Simulation summary

Compound; System; Method; Remark; Bottom Cu net Bader charge per unit interface area [e/nm²]; Electrons lost per unit area by the TaN (Bader analysis, negative if gained) [e/nm²]; net charge per unit area of the top Cu from Bader analysis [e/nm²]
Cu/TaN/Cu sandwich with fcc (111) metal and a 7-plane, Ta-terminated B1 TaN(111) interlayer; bottom-up layer order, 13:9:13 surface meshes in the common cell, largest strain 1.5%, in-plane misorientation of close-packed rows 14° between layers 1 and 2 and 14° between layers 2 and 3, crystal axes of the two leads aligned; r2SCAN; an idealized interface; -5.0; 9.5; -4.5